Computed values

Formula; Symmetry; Method; Result; observed
beta-nickel hydride; -; r2SCAN meta-GGA; "ρ 7.96 g/cm³; decomposition energy (negative if stable) 5 meV/atom; atomization energy per atom 3.50 eV atom⁻¹; total DOS at the Fermi energy 0.37 per eV per atom"; -
omeiite (OsAs₂); Pnnm, orthorhombic; r²SCAN+rVV10; "ρ 11.13 g/cm³; decomposition energy (negative if stable) -188 meV/atom; atomization energy per atom 5.20 eV atom⁻¹"; density 11.191 g/cm³ (loellingite)
NaLuO2; R-3m; r2SCAN meta-GGA; "ρ 7.31 g/cm³; decomposition energy (negative if stable) -141 meV/atom; atomization energy per atom 5.83 eV atom⁻¹"; -
cubic Tc8 W7; Fm3̄m, cubic; r²SCAN+rVV10; "ρ 14.27 g/cm³; decomposition energy (negative if stable) 768 meV/atom; atomization energy per atom 6.70 eV atom⁻¹; total DOS at the Fermi energy 0.77 per eV per atom"; -